DFT results

Compound  Space group  Method  Result
silver chromium rhodium sulfide Ag2Cr2RhS6  C2/m  r²SCAN  S 3p orbital occupancy per atom 4.6; occupied S 3p band centre relative to EF -3.24 eV
BaCaAuSi3  Fmmm  r²SCAN  Ba 5p orbital occupancy per atom 6.0; occupied Ba 5p band centre relative to EF -13.60 eV; Au 5d orbital occupancy per atom 9.7; occupied Au 5d band centre relative to EF -5.39 eV; Si 3p orbital occupancy per atom 3.4; occupied Si 3p band centre relative to EF -3.21 eV
strontium scandium telluride SrSc4Te6  Cmcm  r2SCAN+rVV10  Sc 3d orbital occupancy per atom 1.8; occupied Sc 3d band centre relative to EF -3.02 eV; Te 5s orbital occupancy per atom 1.8; occupied Te 5s band centre relative to EF -12.09 eV; Te 5p orbital occupancy per atom 4.8; occupied Te 5p band centre relative to EF -3.70 eV
In4SbS8  Cm  r2SCAN+rVV10  S 3p orbital occupancy per atom 4.6; occupied S 3p band centre relative to EF -2.43 eV
sodium lead indium iodide NaPb2InI6  R3  r2SCAN+rVV10  Pb 6s orbital occupancy per atom 2.0; VBM-referenced center of mass of the occupied Pb 6s partial DOS -7.68 eV; Pb 6p orbital occupancy per atom 1.6; In 5s orbital occupancy per atom 2.0; VBM-referenced center of mass of the occupied In 5s partial DOS -2.69 eV; In 5p orbital occupancy per atom 1.0
lanthanum scandium ruthenium germanide LaScRuGe2  I-4m2  r²SCAN  Ru 4d orbital occupancy per atom 7.5; occupied Ru 4d band centre relative to EF -1.84 eV; Ge 4s orbital occupancy per atom 1.3; occupied Ge 4s band centre relative to EF -8.70 eV; Ge 4p orbital occupancy per atom 3.0; occupied Ge 4p band centre relative to EF -2.63 eV
TlAgTcBr6  P312  r2SCAN+rVV10  Tl 6s orbital occupancy per atom 1.9; VBM-referenced center of mass of the occupied Tl 6s partial DOS -4.01 eV; Tl 6p orbital occupancy per atom 0.8; Ag 4d orbital occupancy per atom 9.9; VBM-referenced center of mass of the occupied Ag 4d partial DOS -2.20 eV; Tc 4d orbital occupancy per atom 5.3
C5H7Cl2N5O  Pnma  r2SCAN+rVV10  C 2p orbital occupancy per atom 2.1; VBM-referenced center of mass of the occupied C 2p partial DOS -6.24 eV; H 1s orbital occupancy per atom 0.5; VBM-referenced center of mass of the occupied H 1s partial DOS -7.81 eV; O 2p orbital occupancy per atom 4.6; VBM-referenced center of mass of the occupied O 2p partial DOS -3.17 eV
titanium vanadium silicide TiV2Si6  C222  r²SCAN  Ti 3d orbital occupancy per atom 3.3; occupied Ti 3d band centre relative to EF -2.16 eV; V 3d orbital occupancy per atom 4.2; occupied V 3d band centre relative to EF -2.00 eV; Si 3p orbital occupancy per atom 2.8; occupied Si 3p band centre relative to EF -4.51 eV
silver copper aluminum telluride AgCuAl2Te4  I-42m  r2SCAN+rVV10  Ag 4d orbital occupancy per atom 9.9; VBM-referenced center of mass of the occupied Ag 4d partial DOS -4.15 eV; Cu 3d orbital occupancy per atom 9.8; VBM-referenced center of mass of the occupied Cu 3d partial DOS -2.09 eV; Al 3p orbital occupancy per atom 1.8; Te 5s orbital occupancy per atom 1.7
thallium manganese uranium selenide Tl2MnU2Se6  C2/m  r2SCAN+rVV10  Tl 6s orbital occupancy per atom 1.9; occupied Tl 6s band centre relative to EF -5.14 eV; Tl 6p orbital occupancy per atom 0.9; Mn 3d orbital occupancy per atom 5.3; occupied Mn 3d band centre relative to EF -3.65 eV; U 6d orbital occupancy per atom 2.4
rubidium thallium lead fluoride RbTlPbF4  I4mm  r²SCAN  Pb 6s orbital occupancy per atom 1.8; VBM-referenced center of mass of the occupied Pb 6s partial DOS -5.12 eV; Pb 6p orbital occupancy per atom 0.8; VBM-referenced center of mass of the occupied Pb 6p partial DOS -3.52 eV; F 2p orbital occupancy per atom 5.7; VBM-referenced center of mass of the occupied F 2p partial DOS -2.48 eV